{"compound": "cubic aluminum", "space_group": "Fm-3m", "system": "1/2[1-10](111) slip", "method": "r2SCAN meta-GGA", "remark": "not checked against measurements", "unstable stacking energy, atoms relaxed only perpendicular to the fault plane [mJ/m²]": 464, "fraction of the full slip at which the generalized stacking fault energy peaks, relaxed only along the normal": 0.5, "peak restoring shear stress from the GSFE curve, normal-only relaxation [GPa]": 5.37}
{"compound": "RhAl", "space_group": "Pm-3m", "system": "slip by 1/2[1-11] on (110), under 2% tensile biaxial strain in the plane", "method": "LDA on r2SCAN geometries", "remark": "not checked against measurements; the energy rises all the way to the end", "unstable stacking energy, atoms relaxed only perpendicular to the fault plane [mJ/m²]": 1461}
{"compound": "hexagonal AlTi2C", "space_group": "P6_3/mmc", "system": "1/3[2-1-10](01-10) slip, interplanar spacing 0.88 Å at the slip plane", "method": "PBEsol on r2SCAN geometries", "remark": "not checked against measurements", "unstable stacking energy, atoms relaxed only perpendicular to the fault plane [mJ/m²]": 2792}
{"compound": "TiAl3", "space_group": "I4/mmm", "system": "slip by [1-10] on (112), between atomic planes 2.29 Å apart", "method": "PBEsol on r2SCAN geometries", "remark": "not checked against measurements", "unstable stacking energy, atoms relaxed only perpendicular to the fault plane [mJ/m²]": 893}
{"compound": "cubic zinc sulfide", "space_group": "F-43m", "system": "1/2[1-10](111) slip, shuffle-type slip, interplanar direction compressed by 3%, energy counted with the work against the fixed normal stress", "method": "LDA on r2SCAN geometries", "remark": "not checked against measurements", "unstable stacking energy, atoms relaxed only perpendicular to the fault plane [mJ/m²]": 986}
{"compound": "hexagonal gallium nitride", "space_group": "P6_3mc", "system": "1/3[-12-10](10-10) slip, glide-plane interlayer distance 1.83 Å, biaxially compressed by 2% parallel to the slip plane", "method": "r2SCAN meta-GGA", "remark": "not checked against measurements", "unstable stacking energy, atoms relaxed only perpendicular to the fault plane [mJ/m²]": 2360, "fraction of the full slip at which the generalized stacking fault energy peaks, relaxed only along the normal": 0.5, "peak restoring shear stress from the GSFE curve, normal-only relaxation [GPa]": 24.67}
{"compound": "cubic gallium arsenide", "space_group": "F-43m", "system": "1/2[1-10](110) slip", "method": "r2SCAN meta-GGA", "remark": "not checked against measurements", "γ_us (normal and lateral relaxation) [mJ/m²]": 1333, "fraction of the full slip at which the generalized stacking fault energy peaks, also relaxed laterally": 0.5}
{"compound": "SnO2", "space_group": "P42/mnm", "system": "slip by [001] on (110), between atomic planes 0.75 Å apart", "method": "LDA on r2SCAN geometries", "remark": "not checked against measurements", "unstable stacking energy, atoms relaxed only perpendicular to the fault plane [mJ/m²]": 2148}
{"compound": "cubic cadmium telluride", "space_group": "F-43m", "system": "1/2[1-10](111) slip, shuffle set, n = 10×10²⁰ cm⁻³", "method": "HSE06 on r2SCAN geometries", "remark": "not checked against measurements", "unstable stacking energy, atoms relaxed only perpendicular to the fault plane [mJ/m²]": 375}
{"compound": "cubic indium arsenide", "space_group": "F-43m", "system": "1/6[11-2](111) slip, slip between the narrowly spaced planes (glide set), biaxial in-plane strain of −2%", "method": "r2SCAN meta-GGA", "remark": "not checked against measurements", "unstable stacking energy, atoms relaxed only perpendicular to the fault plane [mJ/m²]": 1117, "fraction of the full slip at which the generalized stacking fault energy peaks, relaxed only along the normal": 0.5, "peak restoring shear stress from the GSFE curve, normal-only relaxation [GPa]": 14.88, "γ-surface energy at the full slip vector, atoms relaxed only perpendicular to the slip plane [mJ/m²]": 28.7}
{"compound": "tetragonal tungsten disilicide", "space_group": "I4/mmm", "system": "slip along [100] on the (001) plane, interplanar spacing 1.32 Å at the slip plane", "method": "r2SCAN meta-GGA", "remark": "not checked against measurements", "unstable stacking energy, atoms relaxed only perpendicular to the fault plane [mJ/m²]": 3447, "fraction of the full slip at which the generalized stacking fault energy peaks, relaxed only along the normal": 0.5, "peak restoring shear stress from the GSFE curve, normal-only relaxation [GPa]": 36.91}
{"compound": "hexagonal ruthenium", "space_group": "P6_3/mmc", "system": "1/3[-12-10](10-10) slip, 3% out-of-plane compression, with work against the resulting constant stress counted in the energy", "method": "r2SCAN meta-GGA", "remark": "not checked against measurements", "γ_us (normal and lateral relaxation) [mJ/m²]": 1504, "fraction of the full slip at which the generalized stacking fault energy peaks, also relaxed laterally": 0.64}
{"compound": "cubic PtCu3", "space_group": "Pm-3m", "system": "1/2[1-10](111) slip, interplanar spacing 2.13 Å at the slip plane", "method": "PBEsol on r2SCAN geometries", "remark": "not checked against measurements", "unstable stacking energy, atoms relaxed only perpendicular to the fault plane [mJ/m²]": 645, "γ-surface energy at the full slip vector, atoms relaxed only perpendicular to the slip plane [mJ/m²]": 69.7}
{"compound": "cubic scandium trialuminide", "space_group": "Pm-3m", "system": "1/6[11-2](111) slip, slip between atomic layers 2.43 Å apart, 3% tension along the plane normal, energies as enthalpies at fixed normal stress", "method": "RPBE on r2SCAN geometries", "remark": "not checked against measurements", "unstable stacking energy, atoms relaxed only perpendicular to the fault plane [mJ/m²]": 374, "γ-surface energy at the full slip vector, atoms relaxed only perpendicular to the slip plane [mJ/m²]": 322}
{"compound": "hexagonal indium phosphide", "space_group": "P6_3mc", "system": "1/3[1-100](0001) slip, slip between the closely spaced atomic planes (glide set)", "method": "LDA on r2SCAN geometries", "remark": "not checked against measurements", "unstable stacking energy, atoms relaxed only perpendicular to the fault plane [mJ/m²]": 1159, "γ-surface energy at the full slip vector, atoms relaxed only perpendicular to the slip plane [mJ/m²]": -8.0}
{"compound": "hexagonal aluminum nitride", "space_group": "P6_3mc", "system": "1/3[-12-10](10-10) slip, d = 1.79 Å between the planes either side of the cut, n_e = 2×10²⁰ cm^-3", "method": "LDA on r2SCAN geometries", "remark": "not checked against measurements", "unstable stacking energy, atoms relaxed only perpendicular to the fault plane [mJ/m²]": 2542}